First-principles data

At the r²SCAN ΔSCF on r²SCAN+rVV10 geometries level, a surface Ti atom (bonded to 5 N, and to N of the adsorbate; 0.2 Å above the adsorbate-free surface's top heavy atom) beside the adsorbed product of the step Zr(NEtMe)4 → Zr(NEtMe)3* + NEtMe* on clean TiN(100) slab (coverage 0.86 per nm²) (remark: its lab check passed, but had no case like this; its calibration, in a metal, may not carry over; the product may have lower forms) shows a Ti 2p3/2 BE (vs. EF, one-point calibration to experiment) of 455.25 eV.
At the PBEsol ΔSCF on r²SCAN+rVV10 geometries level, a surface Ti atom (bonded to 4 O, and to O of the adsorbate; 1.6 Å below the adsorbate-free surface's top heavy atom) beside the adsorbed product of the step OH* + HCOOH → O2CH* + H2O on hydroxylated anatase TiO2(001), with 4.7 terminal OH per nm² (coverage 0.78 per nm²) (remark: the real surface's full reconstruction is left out; its calibration, in a metal, may not carry over; the product may have lower forms; less sure for a transition metal in a compound) shows an EB(Ti 2p3/2) (adsorbate-free surface E_vac = 0, calibrated to one experimental line) of 462.70 eV.
According to PBEsol ΔSCF on r²SCAN+rVV10 geometries, a surface Ti atom (bonded to 8 Si, and to Se of the adsorbate; level with the adsorbate-free surface's top heavy atom) beside intact adsorbed H2Se on clean (001)-oriented C54 TiSi2 surface (coverage 0.64 per nm²) (remark: its lab check passed, but had no case like this; the thin slab distorts; the surface is metastable, as it has a lower form; its calibration, in a metal, may not carry over; at best metastable, as a reacted form is lower) has a Ti 2p3/2 BE (vs. EF, one-point calibration to experiment) of 453.80 eV.